Simulation summary

Formula	Case	Method	Remark	Result
dehydrated amorphous SiO₂ with strained, exposed Si sites and 1.4 free OH/nm²	N atom (bonded to 2 C and Hf, and to Si of the surface) of intact adsorbed Hf(NEtMe)4, coverage = 0.69/nm2	r2SCAN+rVV10	one small patch, and a learned potential made the glass; the surface is metastable, as it has a lower form; at best metastable, as a reacted form is lower	shortest N–C bond 1.49 Å; length of the longest nitrogen–carbon bond 1.50 Å; internuclear distance of the nitrogen-hafnium bond 2.34 Å; N(adsorbate)-Si(surface) bond distance 1.88 Å; perpendicular height above the outermost heavy atom of the adsorbate-free substrate 0.4 Å
pristine (1̄11) facet of m-HfO₂	N atom (in C3H8N; bonded to 2 C, and to Hf of the surface) of the adsorbed product of the step Hf(NEtMe)4 → Hf(NEtMe)3* + NEtMe*, coverage = 0.76/nm2	r2SCAN+rVV10	the product may have lower forms	shortest N–C bond 1.45 Å; length of the longest nitrogen–carbon bond 1.46 Å; N(adsorbate)-Hf(surface) bond distance 2.07 Å; perpendicular height above the outermost heavy atom of the adsorbate-free substrate 1.3 Å
Ru(0001) with one hcp-bound O atom per four top-layer Ru atoms (2×2 periodicity)	N atom (bonded to 2 C) of intact adsorbed 1,2,4-triazole, coverage = 0.99/nm2	r2SCAN+rVV10	-	shortest N–C bond 1.32 Å; length of the longest nitrogen–carbon bond 1.34 Å; perpendicular height above the outermost heavy atom of the adsorbate-free substrate 3.1 Å
bare a-InGaZnO₄	N atom (bonded to 2 C and Zr, and to Ga of the surface) of intact adsorbed ZrCp(NMe2)3, coverage = 0.86/nm2	r2SCAN+rVV10	one small patch, and a learned potential made the glass; at best metastable, as a reacted form is lower	shortest N–C bond 1.47 Å; length of the longest nitrogen–carbon bond 1.48 Å; internuclear distance of the nitrogen-zirconium bond 2.38 Å; N(adsorbate)-Ga(surface) bond distance 1.99 Å; perpendicular height above the outermost heavy atom of the adsorbate-free substrate -0.1 Å
Mo(110) with one threefold-site O atom per two top-layer Mo atoms (2×1 periodicity)	N atom (in C2H6N; bonded to 2 C, and to 2 Mo of the surface) of reacted Ta(NMe2)5 (split into C8H24N4Ta (on Mo and O) and C2H6N (on Mo)), coverage = 0.89/nm2	r2SCAN+rVV10	other products may be lower	shortest N–C bond 1.46 Å; length of the longest nitrogen–carbon bond 1.47 Å; closest N–Mo contact distance to the surface 2.17 Å; longest adsorbate–surface N–Mo bond 2.19 Å; perpendicular height above the outermost heavy atom of the adsorbate-free substrate 0.7 Å
β-Si₃N₄(0001) slab terminated by 6.0 NH₂ and 6.0 NH per square nanometer of surface	N atom (in C6H23HfN6Ti; bonded to 2 C and Ti; one of 3 alike) of the adsorbed product of the step Hf-N-H* + Ti(NMe2)4 → Hf-N-Ti(NMe2)3* + HNMe2 (earlier: HfCl4 binds at N-H and loses Cl as HCl, then NH3 replaces the grafted group's Cl with NH2, releasing HCl (three times)), coverage = 0.67/nm2	r2SCAN+rVV10	the product may have lower forms	shortest N–C bond 1.44 Å; length of the longest nitrogen–carbon bond 1.45 Å; internuclear distance of the nitrogen-titanium bond 1.94 Å; perpendicular height above the outermost heavy atom of the adsorbate-free substrate 4.7 Å
Si(100)-(2×1):H with H–Si–Si–H dimers	N atom (in C6H19AlN3; bonded to 2 C and Al; one of 2 alike) of reacted Al(NMe2)3 (turned into C6H19AlN3 (with H from the slab, on Si)), coverage = 0.85/nm2	r2SCAN+rVV10	other products may be lower	shortest N–C bond 1.44 Å; length of the longest nitrogen–carbon bond 1.45 Å; internuclear distance of the nitrogen-aluminum bond 1.81 Å; perpendicular height above the outermost heavy atom of the adsorbate-free substrate 3.6 Å
TiN(111) slab capped by a complete O plane in place of the next N plane, with one O–H bond per three capping O atoms	N atom (in C6H19N2Si, which has no bond to the surface; bonded to 2 C and Si) of reacted SiMe2(NMe2)2 (turned into C6H19N2Si (with H from the slab, with no bond to the surface)), coverage = 1.08/nm2	r2SCAN+rVV10	an idealized termination; other products may be lower	shortest N–C bond 1.45 Å; length of the longest nitrogen–carbon bond 1.46 Å; internuclear distance of the nitrogen-silicon bond 1.70 Å; perpendicular height above the outermost heavy atom of the adsorbate-free substrate 3.7 Å
hydroxylated monoclinic ZrO₂ (1̄11) facet with 4.5 μ-OH groups per nm²	N atom (in C9H17N2Zr; bonded to 2 C and Zr, and to Zr of the surface; one of 2 alike) of the adsorbed product of the step O-H* + ZrCp(NMe2)3 → O-Zr(C5H5)(NMe2)2* + HNMe2, coverage = 0.75/nm2	r2SCAN+rVV10	the product may have lower forms	shortest N–C bond 1.46 Å; length of the longest nitrogen–carbon bond 1.47 Å; internuclear distance of the nitrogen-zirconium bond 2.24 Å; N(adsorbate)-Zr(surface) bond distance 2.43 Å; perpendicular height above the outermost heavy atom of the adsorbate-free substrate 1.0 Å
Ir(111)-(2×2) with 0.25 ML of O in fcc sites	N atom (bonded to 2 C and Zr, and to Ir of the surface; one of 2 alike) of intact adsorbed Zr(NMe2)4, coverage = 0.98/nm2	r2SCAN+rVV10	-	shortest N–C bond 1.47 Å; length of the longest nitrogen–carbon bond 1.48 Å; internuclear distance of the nitrogen-zirconium bond 2.43 Å; N(adsorbate)-Ir(surface) bond distance 2.16 Å; perpendicular height above the outermost heavy atom of the adsorbate-free substrate 1.1 Å
bare α-Al₂O₃ (0001) substrate	N atom (in C2H6N; bonded to 2 C, and to Al of the surface) of reacted SiMe2(NMe2)2 (split into C4H12NSi (on Al and O) and C2H6N (on Al)), coverage = 0.73/nm2	r2SCAN+rVV10	other products may be lower	shortest N–C bond 1.44 Å; length of the longest nitrogen–carbon bond 1.45 Å; N(adsorbate)-Al(surface) bond distance 1.82 Å; perpendicular height above the outermost heavy atom of the adsorbate-free substrate 2.4 Å